DFT results

orthorhombic Sr2Fe2F10·H2O (Cmce, #64) by derived from harmonic phonons (r²SCAN+U, with PBEsol+U's Born charges) => harmonic volumetric heat capacity at 298 K (r2SCAN+U) 2.62 MJ/(m³·K)